Simulation summary

amorphous InGaZnO4 (cooled at 270 K/ps), Zn atom (neighbours O at 1.94, 2.07 and 2.08 Å; nearest metal In at 2.82 Å; 1.66 Å from the defect) with the most spin in its sphere at an O vacancy with one H 3.0 Å away (charge 0; as H on metal; the missing O was bonded to 1 In, 1 Ga and 1 Zn; the metals nearest to the vacant site are Zn at 1.7 Å, In at 2.1 Å, Ga at 2.5 Å, Zn at 3.2 Å and Zn at 3.5 Å) | DFT-r2SCAN (remark: a learned potential made the glass; this form is never the stable one in HSE06) | net s spin on the atom (in its PAW sphere) 0.088 electrons | net p spin on the atom (in its PAW sphere) 0.060 electrons | net d spin on the atom (in its PAW sphere) 0.000 electrons